{"compound": "α-cristobalite SiO₂(101) surface with 4.9 single silanol groups per nm²", "system": "surface O atom (bonded to H and Si, and to Hf of the adsorbate; level with the adsorbate-free surface's top heavy atom) beside the adsorbed product of the step O-HfCl3* + tBuOH → O-HfCl2(OtBu)* + HCl (earlier: HfCl4 binds at O-H and loses Cl as HCl), at a coverage of 0.61/nm²", "method": "HSE06 ΔSCF on r²SCAN+rVV10 geometries", "remark": "its lab check passed, but had no case like this; the product may have lower forms", "O 1s XPS peak position on a binding-energy scale zeroed at the adsorbate-free surface's vacuum level and calibrated with one measured line [eV]": 539.36, "O 1s BE shift from the substrate signal [eV]": 1.41}
{"compound": "V_O defect in the interface region of Si₄O₅N₂ on Si(001)", "system": "0.3 Å into the amorphous Si4O5N2 from interface 1, total charge 0, reaction: Si-Si + H2O → Si-OH + H-Si", "method": "HISS", "remark": "one path at one site in one model; an end point may not be fully relaxed; more than one step, with one saddle converged; not checked against measurements", "ΔETS vs. neutral site + H₂O(g) [eV]": 1.84}